Calculated properties

When PtFeCo₆ (Fm3̄m) is calculated with PBEsol, the mean density of states in a window of roughly ±0.4 eV centred on EF is 1.125 states/eV per atom, the degree of spin polarisation around EF is -54.26 % and the maximum spin magnetic moment on a single atom is 2.723 Bohr magnetons.